Task: estimate the r2SCAN+D3(BJ) result for MgSnO2 in P4/nmm.
Answer: lattice constant a 3.851 Å, c 7.735 Å, density 5.067 g/cm3 and average nearest-neighbor distance ⟨dNN⟩ 2.043 Å